Simulation summary

1. TaHfC2 (space group P4/mmm), (110) facet: the study of adsorption in HSE06 (starting from r2SCAN's structures) adsorption energy of H by HSE06 0.07 eV, adsorption energy of N by HSE06 0.34 eV, adsorption energy of H less that of N by HSE06 -0.28 eV